Calculated properties

According to mBJ, a neutral F vacancy in Cs3RhF6 (R-3) (30-atom cell) has a total magnetization of the cell of 1 Bohr magnetons and a maximum site-projected spin moment of 0.814 Bohr magnetons.